| formula | symmetry | case | method | result |
|---|---|---|---|---|
| Mn2Ge | - | (10-10) film, about 14 Å thick, with Fe for the outermost Mn | r2SCAN | density of states within about 0.2 eV of the Fermi level 0.517 states/eV per atom; spin polarisation near the Fermi level -16.34 %; largest spin moment on one atom 3.482 μB |
| V-Mo-Au compound V2MoAu | P4/nmm | (0 0 1) facet, 12.3 Å film | r2SCAN | theoretical band gap 0.0 eV |
| Ta6FeGa2 | P-62m | - | PBEsol+DMFT | largest lasting moment of a d shell in the paramagnet 0.110 μB; largest instantaneous moment of a d shell 1.726 μB; mass enhancement of the quasiparticles 1.054 |
| Sr-Ca-Mg compound SrCa8Mg4 | C2/m | - | PBEsol | density of states within about 0.4 eV of the Fermi level 1.042 states/eV per atom |
| Pt2Al3 | P-3m1 | Ti substituting for Pt, 1 in 18 | PBEsol | substitution energy 3.7 eV |
| RbCsH2BrCl3 | C2 | - | SCAN+rVV10 | hole mass (harmonic mean over directions) 1.597 m_e; energy of mixing from CsRbH2Cl4 and CsRbH2Br4 in the I422 structure -1.216 meV/atom |
| potassium lithium fluoride (KLi2F3) | I4/mmm | neutral Li vacancy (VLi), 54-atom cell | r2SCAN+D3(BJ) | net spin moment of the cell 1 μB; largest spin moment on one atom 0.128 μB |
| Mn2Pt9Sn | P4/mmm | - | MS-B86bl | density of states within about 0.4 eV of the Fermi level 0.699 states/eV per atom; spin polarisation near the Fermi level 23.87 %; largest spin moment on one atom 4.004 μB |
| HfTi2Ga2 | P4/mbm | (100) surface, 10.8 Å film | WC | work function 4.0 eV |
| clinohedrite (CaH2ZnSiO5) | - | neutral H vacancy (VH) (site 2 of 2), 40-atom cell | r2SCAN | net spin moment of the cell 1 μB; largest spin moment on one atom 0.325 μB |
| alpha-elemental tin(3 1 1) | Fd-3m | 5.9 Å film, hydrogen-capped | r2SCAN | surface energy relative to the bulk and H2 molecules 0.586 J/m² |
| ordered PtSe1.5Te0.5 | C2/m | freestanding sheet, 1 layer | rVV10 | electron affinity 4.5 eV |